quartz (silica) in P3₂21, N_O-Fᵢ associate, charge -1, spin 1/2, about C1 symmetry, nucleus: F with 1 Si at 1.72 Å, part of the defect, 2.22 Å from the atom with the most spin / DD-PBE0 on HSE06 geometries / a_iso(¹⁹F) 241 MHz / ¹⁹F axial hyperfine parameter (A∥ − a_iso)/2 139 MHz / spin-up minus spin-down electron count in the atom's Voronoi cell 0.067 electrons
low-density amorphous InGaZnO₄ (4.75 g/cm³), O atom (bonded to 2 In and 1 Ga; 3.57 Å from the defect) at an O vacancy (charge 0; the missing O was bonded to 3 In; nearest metals In at 1.8 Å, In at 1.9 Å, In at 2.3 Å, Ga at 3.2 Å and Zn at 3.6 Å) / LAK on r²SCAN geometries (remark: such values missed their lab check; a learned potential made the glass) / NQCC C_Q for ¹⁷O 4.75 MHz